Calculated properties

r2SCAN predicts that La3Pd3Ga8 [Immm] has a mean atoms-in-molecules (AIM) basin volume for La of 21.6 Å^3, a mean atoms-in-molecules (AIM) basin volume for Pd of 20.2 Å^3 and a mean atoms-in-molecules (AIM) basin volume for Ga of 18.6 Å^3.
r2SCAN gives Fe4Co8GaSi3 [R-3m] a mean atoms-in-molecules (AIM) basin volume for Fe of 10.0 Å^3, a mean atoms-in-molecules (AIM) basin volume for Co of 11.3 Å^3, a mean atoms-in-molecules (AIM) basin volume for Ga of 11.5 Å^3 and a mean atoms-in-molecules (AIM) basin volume for Si of 11.9 Å^3.
r2SCAN predicts that LaRhCuSn2 [P4/nmm] has a mean atoms-in-molecules (AIM) basin volume for La of 23.1 Å^3, a mean atoms-in-molecules (AIM) basin volume for Rh of 23.0 Å^3, a mean atoms-in-molecules (AIM) basin volume for Cu of 17.2 Å^3 and a mean atoms-in-molecules (AIM) basin volume for Sn of 22.8 Å^3.
r2SCAN predicts that ScCuZn [P-62m] has a mean atoms-in-molecules (AIM) basin volume for Sc of 11.5 Å^3, a mean atoms-in-molecules (AIM) basin volume for Cu of 19.0 Å^3 and a mean atoms-in-molecules (AIM) basin volume for Zn of 17.7 Å^3.
r2SCAN predicts that Cs2In3 [I4/mmm] has a mean atoms-in-molecules (AIM) basin volume for Cs of 42.5 Å^3 and a mean atoms-in-molecules (AIM) basin volume for In of 39.6 Å^3.
r2SCAN+rVV10 gives NaB6C6N12H30I [R-3] a mean atoms-in-molecules (AIM) basin volume for Na of 8.2 Å^3, a mean atoms-in-molecules (AIM) basin volume for B of 2.7 Å^3, a mean atoms-in-molecules (AIM) basin volume for C of 12.0 Å^3, a mean atoms-in-molecules (AIM) basin volume for N of 17.5 Å^3, a mean atoms-in-molecules (AIM) basin volume for H of 6.5 Å^3 and a mean atoms-in-molecules (AIM) basin volume for I of 53.6 Å^3.
r2SCAN+rVV10 predicts that Sc3C2 [R-3m] has a mean atoms-in-molecules (AIM) basin volume for Sc of 14.7 Å^3 and a mean atoms-in-molecules (AIM) basin volume for C of 19.6 Å^3.
r2SCAN gives YHf2NiCu2Al3 [Amm2] a mean atoms-in-molecules (AIM) basin volume for Y of 14.7 Å^3, a mean atoms-in-molecules (AIM) basin volume for Hf of 15.6 Å^3, a mean atoms-in-molecules (AIM) basin volume for Ni of 24.4 Å^3, a mean atoms-in-molecules (AIM) basin volume for Cu of 22.3 Å^3 and a mean atoms-in-molecules (AIM) basin volume for Al of 11.9 Å^3.